Calculated properties

- hexagonal YGaO$_3$ in P6$_3$cm: r2SCAN+rVV10 calculated widest gap near the Fermi level 3.670 eV, calculated gap between filled and empty levels 3.670 eV
- Cd$_8$Se$_3$Te$_5$ in Cm: DFT-r2SCAN calculated widest gap near the Fermi level 0.990 eV, calculated gap between filled and empty levels 0.990 eV
- Ba$_3$Ti$_2$MnO$_9$ in P-3m1, point defect $\mathrm{v_{Ti}}^{0}$, 30-atom cell: EV93 (remark: doubtful: the moment doesn't fit the electron count, so bands are partly filled on this k-mesh) calculated widest gap near the Fermi level 0.555 eV, calculated gap between filled and empty levels 0.000 eV
- Mo4S5Te3 in Pm: evGW0@r2SCAN calculated widest gap near the Fermi level 1.052 eV, calculated gap between filled and empty levels 1.052 eV
- TaAt$_4$ in C2/m, point defect $\mathrm{S_{At}}$ (site 3 of 3), 1 in 24: HSE06+D3(BJ) calculated widest gap near the Fermi level 0.643 eV, calculated gap between filled and empty levels 0.000 eV
- teepleite (Na$_2$H$_4$BO$_4$Cl), point defect $\mathrm{Te_{Cl}}$, 1 in 4: DFT-HSE06 calculated widest gap near the Fermi level 3.999 eV, calculated gap between filled and empty levels 0.715 eV, net spin moment of the cell 1 μB, largest spin moment on one atom 0.576 μB
- β-trisilicon tetranitride, point defect $\mathrm{Zn_{Si}}$, 1 in 12: DFT-HSE06 calculated widest gap near the Fermi level 3.978 eV, calculated gap between filled and empty levels 0.093 eV, net spin moment of the cell 1.998 μB, largest spin moment on one atom 0.510 μB; vs experiment: undoped Si3N4 (amorphous): band gap 5.0 eV (298 K)
- Si2GeSn in Pmm2, under +1.5% of biaxial strain in the (001) plane ({001} on the underlying tetragonal axes): MS2 calculated widest gap near the Fermi level 0.433 eV, calculated gap between filled and empty levels 0.433 eV
- NaMgLaWO6 in C2/m, Li substituting for Na, 1 in 4: optPBE-vdW calculated widest gap near the Fermi level 3.274 eV, calculated gap between filled and empty levels 3.274 eV
- barium borophosphate (BaBPO$_5$) in P3$_1$21, point defect $\mathrm{N_{O}}$ (next to 1 B and 1 P), 1 in 15: mBJ calculated widest gap near the Fermi level 4.450 eV, calculated gap between filled and empty levels 3.609 eV
- PH$_4$I in P4/nmm, point defect $\mathrm{Sn_{P}}$, 1 in 8: HSE06+D3(BJ) calculated widest gap near the Fermi level 4.432 eV, calculated gap between filled and empty levels 0.000 eV, net spin moment of the cell 1 μB, largest spin moment on one atom 0.086 μB
- lithium niobite (LiNbO$_2$): vdW-DF3-opt1 calculated widest gap near the Fermi level 2.129 eV, calculated gap between filled and empty levels 1.682 eV
- wurtzite magnesium telluride: DFT (LDA) calculated widest gap near the Fermi level 2.248 eV, calculated gap between filled and empty levels 2.248 eV; vs experiment: band gap 3.49 eV (β, wurtzite, direct)
- Mg$_3$CdO$_4$ in Pmn2$_1$, point defect $\mathrm{Ga_{Mg}}$ (site 1 of 2), 1 in 12: DFT-PBEsol calculated widest gap near the Fermi level 1.912 eV, calculated gap between filled and empty levels 0.000 eV
- In$_3$Al$_3$P$_2$Sb$_4$ in P1, point defect $\mathrm{P_{Al}}^{0}$ (site 1 of 3), 24-atom cell: DFT-HSE06 calculated widest gap near the Fermi level 0.268 eV, calculated gap between filled and empty levels 0.268 eV
- InGa$_3$P$_4$ in Amm2, point defect $\mathrm{Zn_{In}}$, 1 in 4: WC calculated widest gap near the Fermi level 1.056 eV, calculated gap between filled and empty levels 0.000 eV